{"formula": "Al(100) + 12.6 Cl/nm² (adsorbed on the bare surface)", "case": "removal of one surface atom as AlCl(g), 1.27 nm² supercell", "xc": "r2SCAN+rVV10", "remark": "not checked against measurements; a rebuilt layer, which a real surface needn't reach; an upper bound", "minimum removal energy over the sites sampled, any ligands coming from the surface [eV]": 2.17}
{"formula": "initially bare CoSi2(111), ending in a Si-Co-Si trilayer, after adsorbing 12.8 H per nm²", "case": "removal of one surface atom as Co(g), 1.10 nm² supercell", "xc": "RPBE//r2SCAN+rVV10", "remark": "not checked against measurements; an upper bound", "minimum removal energy over the sites sampled, any ligands coming from the surface [eV]": 5.35}
{"formula": "initially bare Cu(110), after adsorbing 16.7 O per nm²", "case": "removal of one surface atom as Cu(g), 0.72 nm² cell", "xc": "r2SCAN+rVV10", "remark": "not checked against measurements; a rebuilt layer, which a real surface needn't reach; an upper bound; r2SCAN+rVV10's magnetism here may be an artefact", "minimum removal energy over the sites sampled, any ligands coming from the surface [eV]": 4.40}
{"formula": "HCl-covered Si(111):H (one H atop each top-layer Si atom, 3.5 adsorbed HCl per nm²)", "case": "removal of one surface atom as SiCl4(g), 1.15 nm² supercell", "xc": "HSE06//r2SCAN+rVV10", "remark": "not checked against measurements; a rebuilt layer, which a real surface needn't reach; an upper bound", "minimum removal energy over the sites sampled, any ligands coming from the surface [eV]": 2.19}
{"formula": "reorganized form of the bare monoclinic HfO2 (001) facet after HF adsorption to a coverage of 5.7 nm⁻²", "case": "removal of one surface atom as H2O(g), 1.05 nm² supercell", "xc": "r2SCAN+rVV10", "remark": "not checked against measurements; a rebuilt layer, which a real surface needn't reach; an upper bound", "minimum removal energy over the sites sampled, any ligands coming from the surface [eV]": 1.76}
{"formula": "F-capped α-cristobalite SiO2 (101) facet (4.9 F per nm² before adsorption) loaded with 1.2 adsorbed HF per nm²", "case": "removal of one surface atom as H2O(g), 1.63 nm² supercell", "xc": "rev-vdW-DF2//r2SCAN+rVV10", "remark": "not checked against measurements; a rebuilt layer, which a real surface needn't reach; an upper bound", "minimum removal energy over the sites sampled, any ligands coming from the surface [eV]": 0.08}
{"formula": "HCl/InP(110) (2.0 molecules nm⁻² adsorbed on the clean surface)", "case": "removal of one surface atom as InCl3(g), 1.47 nm² supercell", "xc": "HSE06//r2SCAN+rVV10", "remark": "not checked against measurements; an upper bound", "minimum removal energy over the sites sampled, any ligands coming from the surface [eV]": 3.26}
{"formula": "initially bare Si0.5Ge0.5(100), with buckled dimers (p(2×2)), after adsorbing 3.3 HF per nm²", "case": "removal of one surface atom as SiF(g), 1.23 nm² cell", "xc": "RPBE//r2SCAN+rVV10", "remark": "not checked against measurements; an upper bound; one random arrangement of the alloy", "minimum removal energy over the sites sampled, any ligands coming from the surface [eV]": 4.54}
{"formula": "initially clean β-Si3N4(10-10) with 3.0 N/nm² replaced by F (3 F per N)", "case": "removal of one surface atom as SiF4(g), 1.32 nm² supercell", "xc": "RPBE//r2SCAN+rVV10", "remark": "not checked against measurements; a rebuilt layer, which a real surface needn't reach; an upper bound", "minimum removal energy over the sites sampled, any ligands coming from the surface [eV]": 4.71}
{"formula": "rearranged OH-bearing amorphous Al2O3 surface at an adsorbed HCl coverage of 7.2 nm⁻²", "case": "removal of one surface atom as H2O(g), 1.11 nm² supercell", "xc": "HSE06//r2SCAN+rVV10", "remark": "not checked against measurements; a rebuilt layer, which a real surface needn't reach; an upper bound; one patch of a glass that a learned potential made", "minimum removal energy over the sites sampled, any ligands coming from the surface [eV]": 0.91}
{"formula": "initially bare RuO2(110), after replacing 3.4 O per nm² by 2 Cl each", "case": "removal of one surface atom as RuCl4(g), 1.18 nm² supercell", "xc": "RPBE//r2SCAN+rVV10", "remark": "not checked against measurements; an upper bound; its electronic state is in doubt; r2SCAN+rVV10's magnetism here may be an artefact", "minimum removal energy over the sites sampled, any ligands coming from the surface [eV]": 2.90}
{"formula": "initially bare Pt(111), after adsorbing 3.7 Cl per nm²", "case": "removal of one surface atom as Pt(g), 0.80 nm² cell", "xc": "r2SCAN+rVV10", "remark": "not checked against measurements; an upper bound", "minimum removal energy over the sites sampled, any ligands coming from the surface [eV]": 6.58}
{"formula": "hydroxylated wurtzite ZnO(0001) with 5.6 bridging OH per nm², after adsorbing 3.7 HCl per nm²", "case": "removal of one surface atom as ZnCl2(g), 1.08 nm² supercell", "xc": "HSE06//r2SCAN+rVV10", "remark": "not checked against measurements; a rebuilt layer, which a real surface needn't reach; an upper bound; the polar slab has an unscreened field", "minimum removal energy over the sites sampled, any ligands coming from the surface [eV]": 3.26}
{"formula": "TaN(100) slab (cubic polymorph), initially bare, with Cl surface coverage of 20.8 atoms per square nanometre", "case": "removal of one surface atom as TaCl5(g), 0.77 nm² supercell", "xc": "rev-vdW-DF2//r2SCAN+rVV10", "remark": "not checked against measurements; a rebuilt layer, which a real surface needn't reach; an upper bound; r2SCAN+rVV10's magnetism here may be an artefact; the slab may be too thin; the starting surface has a lower form", "minimum removal energy over the sites sampled, any ligands coming from the surface [eV]": 2.52}
{"formula": "fluorinated bixbyite In2O3(111), with 3.4 bridging F per nm², after adsorbing 4.5 HF per nm²", "case": "removal of one surface atom as H2O(g), 1.78 nm² cell", "xc": "r2SCAN+rVV10", "remark": "not checked against measurements; a rebuilt layer, which a real surface needn't reach; an upper bound", "minimum removal energy over the sites sampled, any ligands coming from the surface [eV]": 1.27}
{"formula": "rearranged form of amorphous InGaZnO4 with OH, after adsorbing 5.2 HF per nm²", "case": "removal of one surface atom as H2O(g), 1.16 nm² cell", "xc": "RPBE//r2SCAN+rVV10", "remark": "not checked against measurements; a rebuilt layer, which a real surface needn't reach; an upper bound; one patch of a glass that a learned potential made", "minimum removal energy over the sites sampled, any ligands coming from the surface [eV]": 0.46}
{"formula": "HBr/AlN(10-10) (3.2 molecules nm⁻² adsorbed on the clean surface)", "case": "removal of one surface atom as AlBr3(g), 0.93 nm² supercell", "xc": "rev-vdW-DF2//r2SCAN+rVV10", "remark": "not checked against measurements; an upper bound", "minimum removal energy over the sites sampled, any ligands coming from the surface [eV]": 7.16}
{"formula": "hydroxylated β-Ga2O3(010), with 5.8 terminal OH and 5.8 bridging OH per nm², after adsorbing 4.4 HF per nm²", "case": "removal of one surface atom as H2O(g), 1.37 nm² cell", "xc": "rev-vdW-DF2//r2SCAN+rVV10", "remark": "not checked against measurements; an upper bound", "minimum removal energy over the sites sampled, any ligands coming from the surface [eV]": 0.89}
{"formula": "HF/Ge(100) at a coverage of 1.6 HF per nm², starting from the clean p(2×2) buckled-dimer surface", "case": "removal of one surface atom as GeF2(g), 1.28 nm² supercell", "xc": "HSE06//r2SCAN+rVV10", "remark": "not checked against measurements; an upper bound", "minimum removal energy over the sites sampled, any ligands coming from the surface [eV]": 3.14}
{"formula": "reconstructed hydroxylated hexagonal La2O3(0001) (OH-terminated) with 5.0 OH/nm² replaced by Br", "case": "removal of one surface atom as LaBr3(g), 1.20 nm² supercell", "xc": "rev-vdW-DF2//r2SCAN+rVV10", "remark": "not checked against measurements; a rebuilt layer, which a real surface needn't reach; an upper bound", "minimum removal energy over the sites sampled, any ligands coming from the surface [eV]": 5.50}
{"formula": "anatase TiO2(101) following replacement of oxygen by fluorine on the bare surface, 2.6 O/nm² removed and 2 F added per O", "case": "removal of one surface atom as TiF4(g), 1.16 nm² supercell", "xc": "r2SCAN+rVV10", "remark": "not checked against measurements; an upper bound", "minimum removal energy over the sites sampled, any ligands coming from the surface [eV]": 3.68}
{"formula": "4H-SiC(0001), with one H on each top Si atom, after replacing 12.2 H per nm² by F", "case": "removal of one surface atom as SiF(g), 0.98 nm² supercell", "xc": "rev-vdW-DF2//r2SCAN+rVV10", "remark": "not checked against measurements; a rebuilt layer, which a real surface needn't reach; an upper bound; on the hexagonally stacked one of this polytype's two terraces", "minimum removal energy over the sites sampled, any ligands coming from the surface [eV]": 9.26}
{"formula": "MoS2 (monolayer) after 1:2 replacement of sulfur by oxygen (2.9 S nm⁻² replaced)", "case": "removal of one surface atom as SO2(g), 1.40 nm² supercell", "xc": "HSE06//r2SCAN+rVV10", "remark": "not checked against measurements; a rebuilt layer, which a real surface needn't reach; an upper bound; its electronic state is in doubt; this coverage is unstable against its neighbours, or a lower structure was missed", "minimum removal energy over the sites sampled, any ligands coming from the surface [eV]": -0.05}
{"formula": "HF/GaAs(110) (4.4 molecules nm⁻² adsorbed on the clean surface)", "case": "removal of one surface atom as AsF3(g), 1.35 nm² supercell", "xc": "RPBE//r2SCAN+rVV10", "remark": "not checked against measurements; an upper bound", "minimum removal energy over the sites sampled, any ligands coming from the surface [eV]": 3.21}
{"formula": "Ru(0001) + 23.8 O/nm² (adsorbed on the bare surface)", "case": "removal of one surface atom as RuO(g), 0.76 nm² supercell", "xc": "r2SCAN+rVV10", "remark": "not checked against measurements; a rebuilt layer, which a real surface needn't reach; an upper bound; r2SCAN+rVV10's magnetism here may be an artefact", "minimum removal energy over the sites sampled, any ligands coming from the surface [eV]": 6.02}
{"formula": "TiN(100) slab, initially bare, with H surface coverage of 5.6 atoms per square nanometre", "case": "removal of one surface atom as NH3(g), 0.71 nm² supercell", "xc": "rev-vdW-DF2//r2SCAN+rVV10", "remark": "not checked against measurements; a rebuilt layer, which a real surface needn't reach; an upper bound", "minimum removal energy over the sites sampled, any ligands coming from the surface [eV]": 0.78}